PBEsol on HSE06 geometries run on monoclinic HfO2 (space group P21/c), Ni on Hf's site, charge +2, spin 1, about C1 symmetry, nucleus: Ni with 6 O at 1.84 to 2.01 Å, part of the defect, 1.94 Å from the atom with the most spin (remark: transition-metal guests' couplings missed their lab check; a lower, rearranged state exists; the orbital term is left out, and may be large) finished: ⁶¹Ni anisotropic hyperfine interaction constant b (A_∥ = a + 2b) = 1.52 MHz
DFT-r2SCAN run on a-In–Ga–Zn–O with cation ratio In:Ga:Zn = 4:1:1, Ga atom (bonded to 5 O at 1.87 to 2.06 Å), defect-free, quenched sample 1 (remark: such values missed their lab check; a learned potential made the glass) finished: ⁷¹Ga C_Q = 11.6 MHz, EFG asymmetry parameter η = 0.85
HSE06 on r2SCAN geometries run on V2N (space group P-31m), Cu migration by the vacancy mechanism, on V's site, paired with a vacancy of V (remark: not checked against measurements; a hybrid on so coarse a k-mesh is unreliable in a metal; activation energies built on it missed their lab check) finished: migration barrier within the (001) plane = 0.94 eV
r2SCAN+rVV10 on rescaled r2SCAN geometries run on TiSi (space group Pnma), F trapped at a vacancy of Si, F next to 3 Ti, including the vacancy's formation, F taken from F2 gas, removed Si referred to the pure element (remark: not checked against measurements) finished: energy of solution ΔE_sol (ZPE not included) = -1.32 eV, solution energy including r2SCAN zero-point energy = -1.30 eV